First-principles data

crystal, symmetry, case, functional, remark, direct multiphonon capture cross-section at 300 K (hole capture at charge -1) [cm²]
4H-SiC, P63mc, "Ga on Si's site next to vanadium (V, which isn't a vacancy) on Si's site, on the hexagonal site of Si and the quasi-cubic site of Si, net spin 0 μB at charge 0 and 1 μB at charge -1", HISS + one-dimensional multiphonon theory with HSE06 coupling, "other routes probably dominate; such values missed their lab check badly, and real capture can be far faster", 6.1e-19